First-principles data

Formula  Space group  Case  Theory  Remark  Result
kesterite Ag2ZnGeS4  I-4  -  DFT (r2SCAN)  -  Raman shift Δν̃ of the most intense peak 358 cm^-1; area percentage of the strongest Raman peak 45; Raman efficiency (strongest line) 4000 ×10⁻⁹ per cm per sr; differential Raman cross section per unit volume summed over all lines 9000 ×10⁻⁹ per cm per sr; mean optical dielectric constant 6.48
Ho2HfS5  Pnma  -  DFT (r2SCAN)  -  u_rms(Ho) along a at 298 K 0.083 angstrom; root-mean-square displacement of holmium atoms along b at 298 K 0.076 angstrom; root-mean-square displacement of holmium along the c axis at 298 K 0.079 angstrom; u_rms(Hf) along a at 298 K 0.074 angstrom; root-mean-square displacement of hafnium atoms along b at 298 K 0.069 angstrom; root-mean-square displacement of hafnium along the c axis at 298 K 0.070 angstrom
Ba3Sr2Si2N6  C2/c  evaluated at temperature T = 300 K  DFT (r2SCAN)  -  phonon frequency below which 50% of the heat is carried for a grain size of 100 nm 58 cm^-1; phonon frequency below which 90% of the heat is carried for a grain size of 100 nm 255 cm^-1
apatite-type Ba10(PO4)6S  -  holes  r²SCAN + spin-orbit coupling  The holes are so heavy that they may hop rather than move in bands, which the calculation assumes  thermoelectric power at 600 K and a carrier density of 1e+18 cm⁻³ 738 μV/K; thermoelectric power at 600 K and a carrier density of 1e+19 cm⁻³ 540 μV/K; thermoelectric power at 600 K and a carrier density of 1e+20 cm⁻³ 340 μV/K; thermoelectric power at 600 K and a carrier density of 1e+21 cm⁻³ 129 μV/K
SrAuIn3  I4mm  -  DFT (r2SCAN)  -  a-axis resistivity at room temperature 15 uOhm cm; resistivity parallel to c at room temperature 17 uOhm cm
Ba2YAg5S6  C2/m  -  DFT (r2SCAN)  -  root-mean-square displacement of Ag along one axis at 298 K 0.149 angstrom; root-mean-square displacement of Ba along one axis at 298 K 0.104 angstrom; root-mean-square displacement of Y along one axis at 298 K 0.093 angstrom; root-mean-square displacement of S along one axis at 298 K 0.104 angstrom
pseudo-hollandite TlCr5S8  -  -  DFT (r2SCAN)  -  enthalpy of formation -1.01 eV atom⁻¹
K2AlF5 (dipotassium pentafluoroaluminate)  P4/mmm  -  DFT (r2SCAN)  -  root-mean-square displacement of K along one axis at 0 K 0.065 angstrom; root-mean-square displacement of Al along one axis at 0 K 0.047 angstrom; root-mean-square displacement of F along one axis at 0 K 0.068 angstrom
TaAs2 (tantalum diarsenide)  C2/m  -  DFT (r2SCAN)  -  average phonon frequency ⟨ω⟩ 181 cm^-1; first-moment Debye temperature 347 K; maximum phonon gap 8 cm^-1; zero-point vibrational energy 33.7 meV/atom; cv at 298 K 0.211 kJ/(kg K)
Ba2Ta2O7  Cmcm  electrons  HSE06 + spin-orbit coupling  -  thermoelectric power at 600 K and a carrier density of 1e+18 cm⁻³ -658 μV/K; thermoelectric power at 600 K and a carrier density of 1e+19 cm⁻³ -460 μV/K; thermoelectric power at 600 K and a carrier density of 1e+20 cm⁻³ -268 μV/K; thermoelectric power at 600 K and a carrier density of 1e+21 cm⁻³ -114 μV/K
Ga2TeS4  I4/m  -  r²SCAN+rVV10  -  enthalpy of formation -0.57 eV atom⁻¹
HgZn2Te3  Cc  electrons  HSE06 + spin-orbit coupling  -  maximum PF/τ at 600 K with a Seebeck coefficient of at least 100 μV/K in magnitude 3.1 ×10¹⁰ W/(m K² s)